Within optB88-vdW//rev-vdW-DF2, the reaction Ti(C6H6)2(g) + 4 SiH2I2(g) → TiSi2(s) + 2 C6H6(g) + 2 SiI4(g) + 4 H2(g) (remark: this method missed its lab check, putting depositions too far uphill) is found to have an electronic contribution to the reaction energy of -1.66 eV, a Gibbs free energy of reaction at 200 °C and 1 bar partial pressure of each gas of -3.01 eV, a Gibbs free energy of reaction at 300 °C and 1 bar partial pressure of each gas of -3.27 eV and a Gibbs free energy of reaction at 400 °C and 1 bar partial pressure of each gas of -3.53 eV.